Calculated properties

| Crystal | Symmetry | System | Method | Remark | Result |
|---|---|---|---|---|---|
| initially bare W(110), then modified (added F: 4.7 per nm²) | - | recoil ejection of F from the surface, kick along the outward normal to the F atom, which has 3 F-W bonds to the surface and lies 0.12 Å below the highest atom, 0.85 nm² cell at 0 K | DFT (r2SCAN) | - | average F-W bond length to the surface before the kick 2.27 Å; atoms-in-molecules (AIM) charge on the kicked F before the impulse -0.71 e; mean Bader charge ⟨q_W⟩ of its bonding partners before the recoil 0.24 e |
| a-GaZnO (Ga:Zn = 1:5) | - | O atom (bonded to 4 Zn; 3.24 Å from the defect) at an O vacancy (charge +2; the missing O was bonded to 1 Ga and 3 Zn; nearest metals Zn at 2.2 Å, Zn at 2.4 Å, Zn at 2.8 Å, Ga at 2.9 Å and Ga at 3.1 Å) | HSE06 on r2SCAN geometries | such values missed their lab check; a learned potential made the glass; includes a lasting rearrangement of the glass | ¹⁷O quadrupolar coupling constant C_Q 2.02 MHz |
| polar orthorhombic (Pca21) Hf₀.₇₅Zr₀.₂₅O₂ with Ca on 3.12% of the cation sites and compensating vacancies on 1.56% of the O sites | - | 0 GPa, one Hf₂₃Zr₈CaO₆₃ quasirandom supercell, spatially uniform +P to −P switching, cross-plane oxygen motion through Pbcm | DFT (LDA) | the same calculation in r2SCAN+rVV10 missed its lab check; real films switch at far lower fields | forward-switching intrinsic Ec, from the steepest gradient of the energy–polarization path 18.2 MV/cm; intrinsic coercive field from the maximum slope of the switching path, backward 18.5 MV/cm |
| 4H-silicon carbide | - | Mg on the Si site complexed with Sc on the Si site, S = 1 defect in 4H, Q = -1, occupying Si_h and Si_k, ~C1 symmetry | r2SCAN on HSE06 geometries | such values missed their lab check; the ground state is unsure; not corrected for spin contamination; values under 150 MHz may be the supercell's | DSS -1706 MHz; unsigned ZFS E value (electron spin dipolar term only) 104 MHz |
| 2H-aluminum nitride | - | Zr on the Al site complexed with a H interstitial defect, charge -1, spin 1/2, about Cs symmetry, nucleus: N with 4 Al at 1.83 to 1.92 Å, 3.63 Å from the atom with the most spin | DD-PBE0 on HSE06 geometries | - | isotropic hyperfine parameter A_iso of ¹⁴N 10.5 MHz; axial part b of the ¹⁴N hyperfine interaction (A∥ = a_iso + 2b) 0.86 MHz; quadrupolar coupling constant CQ for nitrogen-14 -0.81 MHz; local spin population from Voronoi analysis 0.021 electrons |
| wurtzite BeO | P63mc | Ba on Be's site | DFT (r2SCAN) | this charge state isn't settled | minimum Ba–O interatomic distance in charge state +1 2.16 Å; Δr(Ba) from the lattice site, q = +1 0.14 Å; minimum Ba–O interatomic distance in charge state 0 2.24 Å; Δr(Ba) from the lattice site, q = 0 0.12 Å; minimum Ba–O interatomic distance in charge state -2 2.25 Å; Δr(Ba) from the lattice site, q = -2 0.02 Å |
| bare RuAl(110) | - | ordered monolayer of the phosphonic acid C4H11O3P (R-PO(OH)2 → RPO3H* + ½ H2, R = butyl), 3.99 molecules per nm², 1 per cell | optB88-vdW on rev-vdW-DF2 geometries | not checked against measurements; r2SCAN+rVV10's magnetism here may be an artefact; noisy by about 0.05 eV | work function of the bare surface 4.91 eV |
| otherwise H-covered Si(001) with a (2×1) reconstruction | - | reaction SiCl4(g) → SiCl3* + Cl* (dissociative adsorption) at neighbouring atoms of two dimers in one row (bare Si and bare Si), lateral cell area of 2.36 nm² | r2SCAN+rVV10 | - | Si-Si bond length of the newly formed bond in the product 2.34 Å; d_Cl-Si (new bond, final state) 2.08 Å |
| reaction Rh(CH₂CHCH₂)(CO)₂* + H* → Rh(CO)₂* + CH₃CHCH₂* on Rh(111) precovered with 9.9 H per nm² | - | lateral cell area: 1.01 nm² | r2SCAN+rVV10//rev-vdW-DF2 | the same calculation in rev-vdW-DF2 missed its lab check on clean surfaces' barriers; the saddle has no imaginary mode on a rigid slab; the barrier may be too low, as DFT didn't follow the whole path; DFT didn't follow the whole path; the saddle is mainly another motion than the bond's breaking; the slab's lower magnetic state isn't used | ETS − EIS, with the reactants adsorbed separately as the initial state 1.64 eV |
| the reaction Mo(NH2)(HI)I2* → Mo(NH2)I2* + HI* on Mo/N-terminated β-Mo2N(001) | - | - | harmonic transition-state theory on rev-vdW-DF2 | this method missed its lab check on barriers; close to its periodic image, so may depend on the cell's size | log10 of the forward rate constant in s⁻¹ at 200 °C 10.0; log10 of the forward rate constant in s⁻¹ at 300 °C 10.5; log10 of the forward rate constant in s⁻¹ at 400 °C 10.9 |
| single Co adatom on the Cu_0.75Ag_0.25 top layer of Cu(111) | - | - | r2SCAN+rVV10 | the added element's arrangement is assumed | d_min(adatom–Cu) at the lowest-energy adsorption site 2.38 Å; Δz from the clean surface's topmost atom, at the most stable binding site 1.40 Å; net atomic charge from Bader analysis at the most stable site 0.20 e; adatom spin moment magnitude (Hirshfeld) at the preferred adsorption site 2.08 μB |
| bilayer of HfSSe (S-Hf-Se from the bottom) on GaSe sliding from AbbA BcA to AbbA CaB stacking | - | sites labeled bottom to top, uppercase for anions and lowercase for cations, strained to the same lattice parameter | r2SCAN+rVV10 | not checked against measurements; the shear stress is rough | peak interlayer shear stress (out of AbbA BcA stacking) 332 MPa |
| arsenic triselenide | C2/m | Bi on the Se site, 4i Wyckoff site, 3 As neighbours, mean distance 2.58 Å, most favourable growth conditions, Δμ_Bi = -0.79 eV and Δμ_Se = -0.2 eV relative to the elemental phases | r2SCAN+rVV10 with HSE06 band edges | not checked against measurements | E_form at the VBM (q = +3) 0.89 eV; E_form at the VBM (q = +2) 1.17 eV; E_form at the VBM (q = +1) 1.25 eV; E_form at the VBM (q = 0) 1.93 eV; E_form at the VBM (q = -1) 2.06 eV; E_form (EF at midgap) 1.53 eV |
| amorphous InGaZnO₄ with 6.9 OH/nm² | - | band of the O-H stretch of hydrogen-bonded OH bonded to In and Zr (one mode per cell) at the reacting site before the step O-ZrCl3* + H2O → O-ZrCl2(OH)* + HCl (earlier: ZrCl4 binds at O-H and loses Cl as HCl), A_cell = 1.2 nm² | rev-vdW-DF2 | such values missed their lab check in r2SCAN+rVV10; one small patch, and a learned potential made the glass; other bonds also changed, which the equation doesn't show | harmonic normal-mode frequency 2361 cm-1 |
| aqueous Si(OSiH₃)F₂-OSiH₃ + F⁻ reaction (Si–O cleavage, SiO₂ cluster model) | - | extra explicit waters: 2, etchant: 1 M, mechanism: associative | ωB97M-V/SMD//B3LYP-D4 | this method missed its lab check | relative electronic energy of TS4 (Si–O bond breaking, separated reactants set to zero) -60.1 kJ/mol; electronic energy of the post-reactive complex measured from the reactants at infinite separation -89.2 kJ/mol |
| HfO₂/SiO₂ bilayer on (110) silicon | - | Hf atom (bonded to 6 O at 1.96 to 2.16 Å; 5.5 Å from the defect's centre; 1.4 Å into the amorphous HfO2 from the SiO2/HfO2 interface nearest the channel's lower face) at interstitial H (charge +1; 1.5 Å into the amorphous SiO2 from the Si/SiO2 interface at the channel's lower face) in a stack | PBEsol ΔSCF on HSE06 geometries | atoms' shifts narrowly missed their lab check; one small model of the interface; a final state kept from drawing electrons into an empty level; the frozen core made Hf's shifts 21% too large in test molecules | ΔBE(Hf 4f) vs. the interior mean of defect-free amorphous HfO₂ 0.16 eV; initial-state component of the Hf 4f binding-energy shift, referenced to the average peak position inside the pristine a-HfO₂ 0.05 eV; final-state contribution to the Hf 4f core-level shift relative to the mean line inside defect-free amorphous HfO₂ 0.11 eV |